First-principles data

The initial uptake of HfCl4 after the inhibitor trimethylamine (100 Pa; a layer with a one-molecule gap in each cell wherever it stays) on bare Ru(0001) versus amorphous HfO2 with 6.7 OH per nm² (precursor at 10 Pa) was studied in transition-state theory on optB88-vdW//r2SCAN+rVV10 (no better than guessing on published processes) (remark: r2SCAN+rVV10 missed its lab check on sticking probabilities; first steps on ideal surfaces, not a film's selectivity; one patch of a glass that a learned potential made; this approach missed its lab check on selectivity; uptake on HfO2 may be too high; uptake on Ru(0001) may be too high), where its log10 of the uptake rate on Ru(0001) over that on HfO2 (150 °C) equals 0.0 and its log10 of the uptake rate on Ru(0001) over that on HfO2 (250 °C) equals 0.0.